## dissociation of adsorbed SiH3CH3 into adsorbed CH3 and SiH3 on the Ni/Si-terminated NiSi(111) surface bearing 6.9 Cl atoms per nm², 1.16 nm² of surface per periodic cell
optB88-vdW//rev-vdW-DF2 results
remark: the same calculation in rev-vdW-DF2 missed its lab check on clean surfaces' barriers; the layer rearranges into a higher form than its reference, and a lower one may exist; the barrier may be too high, as the path starts above the reactants' lowest state; the saddle has no imaginary mode on a rigid slab
reverse activation barrier from the separately adsorbed products: 2.09 eV